Simulation summary

Task: estimate the r2SCAN shifted to the HSE06 gap result for CsCu2H3 [Cmcm].
Answer: calculated optical absorption onset relative to Eg 0.01 eV, absorption threshold for vertical transitions at α = 10 μm⁻¹ 3.02 eV, direct contribution to the absorption coefficient at 589 nm 0.00 per μm and ideal solar cell efficiency for a 0.5 μm thick absorber with direct absorption only 9.5 %